DFT results

[RPBE] CoNi3(20-21) surface (P-3m1, trigonal), slab: large: adsorption energy of O by RPBE = 0.13 eV
[r2SCAN] La4Ti3O12(0001) surface (R-3, rhombohedral): surface energy = 0.92 J/m2